{"formula": "ZnO", "case": "substitutional Ag on the Zn site (Ag_{Zn}), charge +1, spin 1, about Cs symmetry, nucleus: Zn with 4 O at 1.95 to 2.01 Å, 3.41 Å from the atom with the most spin, mean of 2 alike", "xc": "PBEsol on HSE06 geometries", "remark": "the isotropic part lacks core polarization", "isotropic hyperfine coupling constant of ⁶⁷Zn [MHz]": -3.97, "⁶⁷Zn anisotropic hyperfine constant b (A∥ = a + 2b) [MHz]": -0.72}
{"formula": "InGaZnO4", "sg": "P2/m", "case": "Ir on Ga's site, Ga and Zn ordered in rows, charge +1, spin 1/2, about Cs symmetry, nucleus: Zn with 4 O at 1.95 to 2.05 Å, 3.45 Å from the atom with the most spin, mean of 2 alike", "xc": "r2SCAN on HSE06 geometries", "remark": "the isotropic part lacks core polarization", "isotropic hyperfine coupling constant of ⁶⁷Zn [MHz]": 9.29, "⁶⁷Zn anisotropic hyperfine constant b (A∥ = a + 2b) [MHz]": 1.21}